Calculated properties

Within LAK ΔSCF on r2SCAN geometries, a Ga atom (neighbours O at 1.78, 1.88, 1.89 and 1.92 Å; nearest metal Ga at 2.97 Å; 2.87 Å from the defect) at interstitial H (charge +1; as a hydroxyl; nearest metals Ga at 2.3 Å, Ga at 2.6 Å, In at 2.7 Å, Ga at 2.9 Å and Ga at 3.1 Å) in amorphous InGaZnO4 of low density (4.75 g/cm³) (remark: not checked against measurements; a learned potential made the glass; includes a lasting rearrangement of the glass; without the cell's charged background, about 0.2 eV higher per unit of positive charge) is found to have a core-electron binding energy shift ΔCEBE of Ga 2p from the Ga mean in the defect-free film of 0.24 eV.